First-principles data

Q: What does LDA give for AlBN2 (space group Pm) (+2% uniaxial strain along [100], other dimensions held) (remark: without LO-TO splitting)?
A: The highest-frequency Γ mode without LO–TO splitting is 1374 cm⁻¹.